Computed values

Formula; Space group; System; Method; Remark; Result
InSc4N5; C2/m, no. 12; -; DFT (PBE); -; directionally averaged hole effective mass (harmonic mean) 0.515 m0
HfZrS2Se2; P2/m; sheet, 2 layers; DFT-LDA; -; directionally averaged hole effective mass (harmonic mean) 0.179 m0
Ge2TeSe; -; sheet; DFT (PBE); -; "directionally averaged hole effective mass (harmonic mean) 0.264 m0; alloy formation energy referenced to the corresponding GeTe and GeSe sheets 7.025 meV per atom"
MoWO4; Cm, no. 8; -; PBE+D3(BJ); -; directionally averaged hole effective mass (harmonic mean) 0.475 m0
Li4PCl; R-3m, no. 166; -; DFT (PBE); doubtful; directionally averaged hole effective mass (harmonic mean) 0.501 m0
NbTaLi2O6; C2, no. 5; -; DFT (PBE); -; directionally averaged hole effective mass (harmonic mean) 1.605 m0
SrLiNaGeS4; I-4, no. 82; -; DFT (PBEsol); -; "directionally averaged hole effective mass (harmonic mean) 1.276 m0; polycrystalline shear modulus in the Voigt-Reuss-Hill approximation 16.81 GPa; aggregate Young's modulus Y (VRH) 44.20 GPa; frequency of the highest optical mode at Γ in the computed cell 414.4 cm-1; longitudinal acoustic velocity (polycrystalline average) 4.517 km s⁻¹"
InGaSSe; Cm; -; PBE+D3(BJ); -; directionally averaged hole effective mass (harmonic mean) 0.240 m0
ZrSSe; P3m1, no. 156; nanosheet, 1 layer; r2SCAN meta-GGA; -; directionally averaged hole effective mass (harmonic mean) 0.232 m0
BiSb3Te6; Pm; -; r2SCAN meta-GGA; doubtful: the gap is so narrow that the bands may be inverted; directionally averaged hole effective mass (harmonic mean) 0.053 m0
SnGeSe2; Pmc21; sheet, 2 layers; rev-vdW-DF2; -; directionally averaged hole effective mass (harmonic mean) 0.233 m0
BN; P-6m2; sheet, 2 layers; non-SCC DFTB+LJ (tight binding); -; directionally averaged hole effective mass (harmonic mean) 0.643 m0